We ran RPBE on intergranular diffusion of C along the Σ9 (114)[1-10] symmetric tilt boundary in fcc Rh (remark: the same calculation in r2SCAN missed its lab check) and found that its Arrhenius activation energy for diffusion along [1-10], including any point-defect formation term is 0.77 eV, its Arrhenius activation energy for diffusion along [22-1], including any point-defect formation term is 1.79 eV, its activation energy difference relative to bulk diffusion, along the easiest direction is -0.77 eV and its lowest grain-boundary diffusion activation energy relative to bulk, including the segregation energy is -1.22 eV. We ran RPBE+D4 on intragranular diffusion of C in bulk Ir (remark: the same calculation in r2SCAN missed its lab check) and found that its activation energy of diffusion, Ea, with any defect formation energy included is 1.78 eV.